At the r2SCAN level, the NaCrSe₂(11-20) surface (R-3m) (7.3 Å slab) shows an average distance from each atom to its closest neighbor of 2.568 Å, a film thickness t from the outermost nuclear positions of 5.816 Å and a smallest interatomic separation of 2.418 Å. At the PBE level, the (11-20) surface of AgCuZn3 (P3m1) (6.4 Å film) shows an average distance from each atom to its closest neighbor of 2.543 Å, a film thickness t from the outermost nuclear positions of 4.489 Å and a smallest interatomic separation of 2.440 Å. According to r2SCAN, the WMo₂C₃(0 1 0) surface (Cm) (4.3 Å slab) has an average distance from each atom to its closest neighbor of 2.073 Å, a film thickness t from the outermost nuclear positions of 2.706 Å and a smallest interatomic separation of 2.031 Å. At the PBE+D3(BJ) level, a 2D slab of MoSeTe (Pm) (1L) shows an average distance from each atom to its closest neighbor of 2.606 Å, a height difference Δz between the highest and lowest atoms of 3.945 Å, a lattice parameter along the a axis of 3.323 Å and a length of lattice vector b of 6.083 Å. At the PBEsol level, the (100) surface of orthorhombic MgSiN2 (Pna21) (10.6 Å film) shows an average distance from each atom to its closest neighbor of 1.782 Å, a film thickness t from the outermost nuclear positions of 8.996 Å and a smallest interatomic separation of 1.646 Å. According to PBEsol, the MoMn(0 1 0) surface (Cmmm) (10.6 Å slab) (remark: doubtful) has an average distance from each atom to its closest neighbor of 2.526 Å, a film thickness t from the outermost nuclear positions of 8.493 Å and a smallest interatomic separation of 2.493 Å. According to r2SCAN, the MgGeP₂(0 1 0) surface (Pna2₁) (16.3 Å slab) has an average distance from each atom to its closest neighbor of 2.350 Å, a film thickness t from the outermost nuclear positions of 14.95 Å and a smallest interatomic separation of 2.184 Å. At the PBE level, a (10-11) thin film of Ni₃S₂ (approx. thickness 8 Å, Cr instead of the outermost Ni) shows an average distance from each atom to its closest neighbor of 2.253 Å, a height difference Δz between the highest and lowest atoms of 6.435 Å and a dNN between a substituted site and the rest of the film of 2.280 Å. At the PBE level, a 2D slab of ordered SiSe₁.₅S₀.₅ shows an average distance from each atom to its closest neighbor of 2.227 Å, a height difference Δz between the highest and lowest atoms of 3.240 Å, a lattice parameter along the a axis of 6.120 Å, a length of lattice vector b of 8.528 Å, an average bond length from S to its 2 closest atoms of 2.159 Å and an average bond length from Se to its 2 closest atoms of 2.302 Å. According to PBEsol, the Cu₂Zn(1 0 0) surface (I4/mmm) (3.9 Å slab) has an average distance from each atom to its closest neighbor of 2.487 Å, a film thickness t from the outermost nuclear positions of 2.712 Å and a smallest interatomic separation of 2.443 Å. According to PBEsol, the GeSi₂N₄(0 1 0) surface (P2₁/m) (7.4 Å slab) has an average distance from each atom to its closest neighbor of 1.708 Å, a film thickness t from the outermost nuclear positions of 6.519 Å and a smallest interatomic separation of 1.610 Å. At the PBE level, the MnP-type ZrTe(0 1 0) surface (7.6 Å slab) shows an average distance from each atom to its closest neighbor of 2.826 Å, a film thickness t from the outermost nuclear positions of 6.295 Å and a smallest interatomic separation of 2.793 Å. At the PBEsol level, the (110) surface of Fe3Co2Al (P4/mmm) (5.9 Å film) shows an average distance from each atom to its closest neighbor of 2.391 Å, a film thickness t from the outermost nuclear positions of 4.288 Å and a smallest interatomic separation of 2.348 Å. According to PBEsol, the (010) surface of Au2O3 (Fdd2) (12.8 Å film) has an average distance from each atom to its closest neighbor of 1.995 Å, a film thickness t from the outermost nuclear positions of 11.72 Å and a smallest interatomic separation of 1.967 Å. At the PBE+D3(BJ) level, a 2D slab of Cd₂AsI (P3m1) (number of layers: 3) shows an average distance from each atom to its closest neighbor of 2.687 Å, a height difference Δz between the highest and lowest atoms of 19.32 Å and an average interlayer distance d of 7.585 Å. According to PBEsol, a (11-20) thin film of NbN (approx. thickness 7 Å, Mo instead of the outermost Nb) has an average distance from each atom to its closest neighbor of 2.114 Å, a height difference Δz between the highest and lowest atoms of 5.554 Å and a dNN between a substituted site and the rest of the film of 2.013 Å.